r2SCAN+rVV10 gives orthorhombic Ba₂MgBi₂ (space group Ibam) a formation energy per atom of -1.02 eV atom⁻¹.
r2SCAN+rVV10 gives monoclinic SrCa₂YSe₄ (space group P2/m) an imaginary part of the interband dielectric function at 3 eV of 0.22 and an imaginary part of the interband dielectric function at 5 eV of 5.4.